Simulation summary

Task: estimate the DFT-r2SCAN result for coesite (SiO2) (C2/c).
Answer: a-axis length 7.149 Å, b-axis length 12.40 Å, lattice parameter c 7.137 Å, density 2.899 g/cm^3, mean nearest-neighbour distance 1.611 Å and cell angle beta (conventional cell) 119.5 °
As measured, SiO2 (C2/c) has a = 7.143, c = 12.36 Å (coesite, 296 K, monoclinic setting with gamma = 120 deg, X-ray diffraction, on the paper's own axes) and a density of 2270 kg/m³ (α tridymite).

Q: What does DFT-r2SCAN give for Pt3Ir2Co5 (P3m1) (+2.25% biaxial strain in the (0001) plane)?
A: The a-axis length is 2.737 Å, the lattice parameter c is 20.88 Å, the density is 15.50 g/cm^3, the mean nearest-neighbour distance is 2.542 Å, the shortest bond length from Ir to its first coordination sphere is 2.598 Å and the maximum first-shell bond length around iridium is 2.809 Å.

Q: What does DFT-PBEsol give for Gd4MnFe3Si4 (I-42m)?
A: The a-axis length is 5.666 Å, the lattice parameter c is 13.09 Å, the density is 7.614 g/cm^3 and the mean nearest-neighbour distance is 2.501 Å.

Q: What does r2SCAN+rVV10 give for Re2MoTe6 (C2/m) (at 8 GPa)?
A: The a-axis length is 16.54 Å, the b-axis length is 3.327 Å, the lattice parameter c is 7.715 Å, the density is 10.34 g/cm^3, the mean nearest-neighbour distance is 2.636 Å and the shortest bond length from Mo to its first coordination sphere is 2.710 Å.

Q: What does DFT-HSE06 give for ordered In0.5Al0.5Te (Cm) (+1.5% uniaxial strain along [100])?
A: The a-axis length is 7.001 Å, the b-axis length is 12.58 Å, the lattice parameter c is 6.864 Å, the density is 5.043 g/cm^3, the mean nearest-neighbour distance is 2.774 Å and the shortest bond length from In to its first coordination sphere is 3.246 Å.

Task: estimate the DFT-PBEsol result for CrAu5As (P4/mmm) (remark: not the ground state; doubtful).
Answer: a-axis length 4.044 Å

Q: What does DFT-PBEsol give for Rb2CrCl2Br2 (I4/mmm) (no spin)?
A: The a-axis length is 4.743 Å, the lattice parameter c is 16.74 Å, the density is 3.999 g/cm^3 and the mean nearest-neighbour distance is 2.701 Å.

Task: estimate the DFT-HSE06 result for silver gallium sulfide (AgGaS2) (P3m1) (+1.5% uniaxial strain along [11-20]).
Answer: a-axis length 3.567 Å, lattice parameter c 6.845 Å, density 5.262 g/cm^3, mean nearest-neighbour distance 2.418 Å, shortest bond length from Ag to its first coordination sphere 2.442 Å and maximum first-shell bond length around silver 2.794 Å
In the lab, unstrained AgGaS2 (I-42d) shows a density of 4.7 g/cm³.